DFT (PBEsol) run on Cu4Zn intermetallic (I4/m), Au at the Zn position, x_Au = 16.7% finished: density of states within about 0.4 eV of the Fermi energy = 0.302 states/eV per atom
TPSS run on BaSrCa8 intermetallic (P4/m) (remark: doubtful: the average over energy may be far from the value at the Fermi level itself, and can even change the other way) finished: density of states within about 0.4 eV of the Fermi energy = 1.220 states/eV per atom
PBE+D3(BJ) run on cadmium zinc oxide (CdZnO2) (Pmmm) (remark: doubtful) finished: density of states within about 0.4 eV of the Fermi energy = 0.029 states/eV per atom
DFT-LDA run on hcp Al (P63/mmc), Mn substituting for Al, 1 in 48 finished: density of states within about 0.4 eV of the Fermi energy = 0.432 states/eV per atom, spin polarization near the Fermi level = -4.12 %, net spin magnetic moment per cell = 1.935 μ_B, highest spin moment of any atom = 2.038 μ_B